First-principles data

| Crystal | Symmetry | Functional | Mean atoms-in-molecules (AIM) basin volume for Ca [Å3] | Mean atoms-in-molecules (AIM) basin volume for C [Å3] | Mean atoms-in-molecules (AIM) basin volume for N [Å3] | Mean atoms-in-molecules (AIM) basin volume for H [Å3] | Mean atoms-in-molecules (AIM) basin volume for Br [Å3] |
|---|---|---|---|---|---|---|---|
| CH6Br3CaN3 | Pnma | r2SCAN+rVV10 | 13.5 | 4.5 | 17.9 | 3.4 | 42.4 |